TlAtO3 (R3m) by r²SCAN -> mean net atomic charge of Tl from Bader analysis 0.78 e, mean net atomic charge of At from Bader analysis 2.75 e, mean net atomic charge of O from Bader analysis -1.18 e
Sn5EuI12 (C2/m) by r²SCAN+rVV10 -> calculated SOC-corrected band gap 0.18 eV